Calculated properties

compound, space group, functional, theoretical band gap [eV]
Li2SnF6, P-31m, DD-RSH-CAM, 12.3
TiCr2SiC4, P3m1, HSE06, 0.0
K6OTe2, Fm-3m, TASK, 3.9
CsLaTe2, P63/mmc, HSE06, 2.3